First-principles data

## the reaction Ir(CH2CHCHCH2)(Cp)* + O* → Ir(CH2CHCHCH2)* + cyclo[CH(O)CHCHCHCH]* on Ir(211) precovered with 7.7 O per nm², 1.82 nm² cell
RPBE//rev-vdW-DF2 results
remark: the path's real top is probably higher; only an estimate, as no saddle converged
energy barrier measured from the isolated adsorbed reactants: 2.48 eV

## monoclinic (P21/c) Hf0.5Zr0.5O2 with La on 12.5% of the cation sites and compensating vacancies on 3.12% of the O sites, clamped to the polar phase's (111) plane at +2% biaxial strain, in its own lowest orientation, one quasi-random Hf14Zr14La4O62 cell
PBEsol results
remark: not checked against measurements; the polar phase is strongly distorted
energy above the polar Pca2_1 film: 10.4 meV per formula unit

## amorphous In-Ga-Zn oxide (In:Ga:Zn = 2:1:2), nearest metal to an H on metal at an O vacancy holding one H (charge +1)
r2SCAN ΔSCF results
remark: not checked against measurements; a learned potential made the glass; without the cell's charged background, about 0.2 eV higher per unit of positive charge; some sites include a lasting rearrangement of the glass
average Ga 2p chemical shift at 9 gallium sites from the mean gallium binding energy in the defect-free film: 0.33 eV
Ga 2p XPS binding-energy shift from the element's average in the defect-free film (lowest of 9 sites occupied by Ga): 0.14 eV
shift in Ga 2p core-electron binding energy (ΔCEBE) from the Ga average of the film without defects, maximum of 9 gallium sites: 0.49 eV
average In 3d chemical shift at 4 indium sites from the mean indium binding energy in the defect-free film: 0.09 eV
In 3d XPS binding-energy shift from the element's average in the defect-free film (lowest of 4 sites occupied by In): -0.12 eV
shift in In 3d core-electron binding energy (ΔCEBE) from the In average of the film without defects, maximum of 4 indium sites: 0.32 eV

## dried amorphous SiO2, with strained, exposed Si and 1.4 free OH per nm², C atom (bonded to 3 H and O; C-O 1.48 Å) of intact adsorbed SiPh(OMe)3, coverage 0.69 per nm²
r2SCAN ΔSCF on r2SCAN+rVV10 geometries results
remark: its lab check passed, but had no case like this; one small patch, and a learned potential made the glass; the surface is metastable, as it has a lower form; at best metastable, as a reacted form is lower
C 1s BE (vs. E_vac of the adsorbate-free surface, one-point calibration to experiment): 292.99 eV

## zinc-blende InAs (space group F4̄3m, cubic), nickel atom occupying an indium lattice site, neutral defect with 3 unpaired electrons, concentration 1 × 10²⁰ cm⁻³
r2SCAN + T-matrix and Boltzmann transport results
remark: this method missed its lab check; leaves out scattering by the defect's spin or reorientation; the change in the bonds probably reaches beyond the atoms calculated; the host's gap nearly or wholly closes in this functional
LTC at 300 K with a 20 nm boundary MFP: 2.80 W/m-K
LTC at 300 K with a 100 nm boundary MFP: 5.72 W/m-K
LTC at 300 K with a 1000 nm boundary MFP: 11.1 W/m-K

## zinc-blende GaP, lithium atom occupying a gallium lattice site, charge -2, atom: P with 3 Ga at 2.31 Å and 1 Li at 2.35 Å, 2.3 Å from the defect
r2SCAN ΔSCF results
remark: such values missed their lab check, which had only other elements; one k-point can split like atoms by about 0.3 eV
P 2p core-level shift (CLS) referenced to the ideal bulk crystal: -1.32 eV
initial-state term of ΔEB(P 2p) (defective minus perfect crystal): -1.40 eV
final-state contribution to the P 2p core-level shift relative to the perfect crystal: 0.08 eV

## a single Sn adatom at an A step (with a square microfacet) of Ti(0001)
transition-state theory on r2SCAN+rVV10 with PBEsol's prefactor results
remark: this method missed its lab check on barriers; the prefactor is assumed, and may be tenfold off
rate constant k(25 °C) per path for descent of the step by the exchange mechanism: 1.7e+09 s⁻¹
rate constant k(100 °C) per path for descent of the step by the exchange mechanism: 6.9e+09 s⁻¹
rate constant k(250 °C) per path for descent of the step by the exchange mechanism: 3.3e+10 s⁻¹
rate constant k(400 °C) per path for descent of the step by the exchange mechanism: 8e+10 s⁻¹

## Mg-doped polar orthorhombic (Pca2_1) Hf₀.₅Zr₀.₅O₂ with Mg on 3.12% of cation sites, compensating vacancies on 1.56% and uncompensated vacancies on 1.56% of the O sites, σ = 0, one Zr₁₆Hf₁₅MgO₆₂ SQS supercell, coherent polarization reversal with polar/spacer layer exchange
r2SCAN results
remark: the same calculation in r2SCAN+rVV10 missed its lab check; real films switch at far lower fields
Ec,int from the path's maximum slope, forward direction: 10.2 MV/cm
theoretical intrinsic coercivity from the steepest slope of the polarization-reversal path, backward: 8.7 MV/cm

## single Os atom adsorbed on monolayer WSe₂
transition-state theory on PBEsol with r2SCAN+rVV10's prefactor results
remark: the same calculation in r2SCAN+rVV10 missed its lab check on barriers; the adatom is metastable, as it's lower once it enters or rearranges the surface; assumes that the spin changes freely along the path
hopping rate per path in the easiest direction at 25 °C: 7.3e-15 s⁻¹
hopping rate per path in the easiest direction at 100 °C: 2.5e-09 s⁻¹
hopping rate per path in the easiest direction at 250 °C: 0.0049 s⁻¹
hopping rate per path in the easiest direction at 400 °C: 15 s⁻¹

## SiO₂-on-Si₃N₄ structure, Si atom (bonded to 3 N at 1.67 to 1.70 Å and 1 Se at 2.72 Å; bonded to the added Se; 5.8 Å into the amorphous Si3N4 from the other interface) at an N dangling bond (backed by two Si) with Se in place of the N (charge +2; 5.3 Å into the amorphous Si3N4 from the interface) in a stack
r2SCAN ΔSCF on HSE06 geometries results
remark: atoms' shifts narrowly missed their lab check; one small model of the interface; the frozen core made Si's shifts 12% too large in test molecules
Si 2p BE shift (reference: mean peak position inside the amorphous Si₃N₄, defect absent): 1.82 eV

## intermediate in aqueous HO₂⁻ oxidation of the Si-Si bond in the Si(SiH₃)F₂-SiH₃ silicon cluster model, 2 further explicit waters, etchant at 1 mol/L, multistep oxidation; at this point: adduct
ωB97M-V/SMD//B3LYP-D4 results
Wiberg bond order (WBO) of the silicon–silicon bond to the leaving group: 0.91
IAO-derived charge of the silicon center: 1.19 e
partial charge on the leaving silicon from intrinsic atomic orbital analysis: 0.30 e
Wiberg index of the Si–O bond just formed: 0.52

## Zn-on-Al substitutional defect near the amorphous Al₂O₃/amorphous InGa₃Zn₂O₈ heterointerface, 1.5 Å into the amorphous Al2O3 from interface 1, at a site bonded to 4 O, Fermi level at the VBM of amorphous InGa3Zn2O8, against hcp Zn and fcc Al
HISS results
remark: one site in one model; a hybrid's energy for a metal is a doubtful reference; not checked against measurements
formation energy, charge state 0: 6.02 eV
formation energy, charge state -1: 7.20 eV

## bare Ru(0001) surface, band of the C-H stretch of CH3 bonded to N (the lower in wavenumber of 2 such; 2 modes per cell) at the reacting site before the step SiMe3* → SiMe2* + Me* (earlier: SiMe3(NMe2) dissociates at its bond to NMe2), in-plane cell area of 1.0 nm²
PBEsol results
remark: not checked against measurements
out-of-plane IR intensity per cell: 5.4 km/mol

## gaseous MoF2Cl, name: chlorodifluoromolybdenum
G0W0@ωB97X-D3(BJ)//ωB97X-D3(BJ) results
remark: not checked against measurements
ionisation energy of occupied level 7, counted from the highest, degenerate levels grouped: 13.5 eV
ionisation energy of occupied level 8, counted from the highest, degenerate levels grouped: 13.7 eV
ionisation energy of occupied level 9, counted from the highest, degenerate levels grouped: 15.2 eV
ionisation energy of occupied level 10, counted from the highest, degenerate levels grouped: 15.7 eV
ionisation energy of occupied level 11, counted from the highest, degenerate levels grouped: 16.4 eV
ionisation energy of occupied level 12, counted from the highest, degenerate levels grouped: 16.7 eV

## Na/β-Mo₂N(001) (single adatom, clean surface)
transition-state theory on RPBE with rev-vdW-DF2's prefactor results
remark: the same calculation in r2SCAN+rVV10 missed its lab check on barriers; only a scale, as the barrier is under 3 kT
hopping rate per path in the easiest direction at 250 °C: 1.3e+11 s⁻¹
hopping rate per path in the easiest direction at 400 °C: 2.4e+11 s⁻¹

## slab of Pca2_1 HfO₂(111) in contact on both sides with the (111) surface of short-circuited chromium electrodes, 6 cation planes thick, bcc Cr strained to fit the film, abrupt single-domain model, polarization counted from cubic fluorite, at the interface that the polarization points away from
r2SCAN+rVV10 results
remark: not checked against measurements; the electrode is strained by up to 5.6%
interlayer spacing between the last cation layer of the film and the first electrode layer: 2.37 Å
electrode rumpling (first atomic layer): 0.20 Å
Bader charge summed over the near half of the electrode, per interface area: 2.80 e/nm²
average net Bader charge of the outermost O in the film: -1.33 e
largest outward offset of the film's O from its terminal cation layer: 1.24 Å

## InAlP₂ (P-4m2) with 6.25% of the P sites occupied by Si (1.4×10²¹ cm⁻³), periodically doped ordered alloy, neutral impurities, r2SCAN cell parameters from before doping, excluding SOC
LAK on r2SCAN geometries results
remark: not checked against measurements
ΔE_VBM (doped minus undoped, host cores aligned): 0.282 eV
unfolded spectral weight of the valence band maximum: 73 %
Si-projected weight of the valence-band edge: 11 %
spin splitting at the top of the valence band (E_minority − E_majority): 0.188 eV
change in CBM energy due to doping, with the host atom cores as reference: 0.048 eV
retained spectral weight at the conduction band minimum (CBM): 99 %

## one F atom on free-standing graphene with a four-atom hole (one C and its three neighbours) whose 6 rim atoms each carry one H
HSE06-D3(BJ) on r2SCAN+rVV10 geometries results
remark: r2SCAN+rVV10 missed the one such barrier measured; only between two bound sites, not for getting free; leaving the opening costs more; partly strain, at r2SCAN+rVV10's lattice constant
activation barrier for migration from the landing site through the 2D layer: 0.89 eV
E_pen from the most stable site: 1.03 eV

## oxygen vacancy near the a-HfO₂/a-SiO₂ interface (model 2), 0.3 Å into the amorphous HfO2 from interface 1, total charge 0, reaction: the O vacancy + H2 → 2 H on its cations
HISS + transition-state theory with a kT/h prefactor results
remark: one path at one site in one model; the H2 is bound to the site; may include a change elsewhere in the stack; not checked against measurements
log10(k_rev/s⁻¹) with zero-point energy correction at 125 °C: -7.1
log10(k_rev/s⁻¹) with zero-point energy correction at 400 °C: 1.3

## W_Cu substitutional defect at the Σ5(310)[001] STGB in fcc Cu, one W atom per 0.20 nm² of GB area, tension normal to the GB at 0 K, lateral lattice parameters fixed, 40-site bicrystal, minimum width 3.6 Å, GB spacing 12 Å
PBEsol results
remark: not checked against measurements; usually a few % past an instability
theoretical strength σth (maximum normal stress in tension): 23.5 GPa

## wurtzite AlN (space group P6₃mc, hexagonal), carbon-titanium pair (C_{N}–Ti_{Al}), charge -1, spin 1/2, about Cs symmetry, nucleus: Ti with 1 C at 1.93 Å and 3 N at 2.02 to 2.10 Å, part of the defect and with the most spin
r2SCAN on HSE06 geometries results
N↑ − N↓ in the atom's Voronoi cell: 0.823 electrons

## monolayer MoTe₂ with an adsorbed Ni_2 cluster, unreacted with the surface
PBEsol results
remark: the same calculation in r2SCAN+rVV10 missed its lab check; an atom lies within the surface; rests on an intact structure that is metastable against reacting with the surface; the flat form isn't level
relative energy of the upright or heaped isomer with respect to the flat-lying isomer: -0.08 eV

## the gas-phase ion-pair formation e⁻ + TeCl(OtBu) → TeCl⁻ + OtBu⁺ (rearranged) + e⁻
ωB97M-V//ωB97X-D3(BJ) results
remark: not checked against measurements
0 K thermochemical threshold energy: 5.79 eV

## m-HfO₂, scandium-copper pair (Sc_{Hf}–Cuᵢ), charge +1, spin 1/2, about C1 symmetry, nucleus: Cu with 4 O at 1.90 to 1.93 Å, 1 Sc at 2.51 Å and 1 Hf at 2.59 Å, part of the defect and with the most spin
DD-PBE0 on HSE06 geometries results
N↑ − N↓ in the atom's Voronoi cell: 0.633 electrons